cubic IrSn2 in Fm-3m, #225, Mn_{Sn} center, 1/16 substitution | r²SCAN+rVV10 | D(E) averaged from about 0.4 eV below to about 0.4 eV above E_F: 0.439 states/eV per atom | DOS spin polarization near E_F: 5.19 % | total magnetic moment per cell: 3.706 μB | max. atomic spin moment m_s: 4.165 μB
tetragonal In3S4 in I4_1/amd, #141, Zn_{In} center (6-fold site), 1/12 substitution | SCAN+rVV10 | D(E) averaged from about 0.4 eV below to about 0.4 eV above E_F: 0.275 states/eV per atom
tetragonal CaPd2Au4 in I4/mmm, #139 | OFR2 | D(E) averaged from about 0.4 eV below to about 0.4 eV above E_F: 0.374 states/eV per atom
fcc iridium, Ta_{Ir} center, 1/27 substitution | OFR2 | D(E) averaged from about 0.4 eV below to about 0.4 eV above E_F: 0.880 states/eV per atom
orthorhombic Y2CoNi3As4 in C222, #21, Cu_{Ni} center (5-fold site), 1/9 substitution | hybrid DFT (HSE06) | D(E) averaged from about 0.4 eV below to about 0.4 eV above E_F: 0.254 states/eV per atom | DOS spin polarization near E_F: 11.65 % | total magnetic moment per cell: 5.044 μB | max. atomic spin moment m_s: 1.795 μB
monoclinic Fe5Co3B8 in Cm, #8 | hybrid DFT (HSE06) | D(E) averaged from about 0.4 eV below to about 0.4 eV above E_F: 0.248 states/eV per atom | DOS spin polarization near E_F: -21.99 % | max. atomic spin moment m_s: 2.588 μB
cubic ErAuCu4 in F-43m, #216 | hybrid DFT (HSE06) | D(E) averaged from about 0.4 eV below to about 0.4 eV above E_F: 0.974 states/eV per atom | DOS spin polarization near E_F: -60.34 % | max. atomic spin moment m_s: 2.927 μB
orthorhombic Zr2AuB2 in Cmmm, #65, Sc_{Zr} center, 1/12 substitution | DFT (r2SCAN) | D(E) averaged from about 0.4 eV below to about 0.4 eV above E_F: 0.461 states/eV per atom
tetragonal LaPdZnGe2 in I-4m2, #119, La_{Pd}⁰ center, supercell of 25 atoms | rev-vdW-DF2 (remark: doubtful: the average over energy may be far from the value at the Fermi level itself, and can even change the other way) | D(E) averaged from about 0.4 eV below to about 0.4 eV above E_F: 0.368 states/eV per atom
tetragonal Ca2ScPd3As4 in P-4m2, #115, Lu_{Sc} center, 1/4 substitution | optB86b-vdW | D(E) averaged from about 0.4 eV below to about 0.4 eV above E_F: 0.383 states/eV per atom
monoclinic Sr2PdNiAs4 in Pm, #6 | DFT (LDA) | D(E) averaged from about 0.4 eV below to about 0.4 eV above E_F: 0.389 states/eV per atom
CaZnIn in Pnma, neutral Ca vacancy, 24-atom cell | optB88-vdW | D(E) averaged from about 0.4 eV below to about 0.4 eV above E_F: 0.468 states/eV per atom
tetragonal Sr2Zn4GaSn3 in P-4m2, #115 | hybrid DFT (HSE06) | D(E) averaged from about 0.4 eV below to about 0.4 eV above E_F: 0.218 states/eV per atom
cubic YPo in Fm-3m, #225, Bi_{Po} center, Bi doping level: 25% | LDA+SOC | D(E) averaged from about 0.4 eV below to about 0.4 eV above E_F: 0.607 states/eV per atom
hexagonal BaRh3B2 in P6/mmm, #191, Ni_{Rh} center, 1/18 substitution | HISS | D(E) averaged from about 0.4 eV below to about 0.4 eV above E_F: 0.199 states/eV per atom
Zr5Ti3N8 in Cmm2, neutral Zr vacancy (site 4 of 4), 32-atom cell | HSEsol | D(E) averaged from about 0.4 eV below to about 0.4 eV above E_F: 0.271 states/eV per atom